formula, symmetry, system, functional, remark, DOS within ~0.2 eV of EF [states/eV per atom], maximum site-projected spin moment [Bohr magnetons], largest single-atom μ_orb (magnitude) [Bohr magnetons]
UIr₂Ge₂, No. 139, (001)-plane biaxial strain: +1%, PBEsol+SOC, not the ground state; doubtful, 1.383, 1.443, 2.468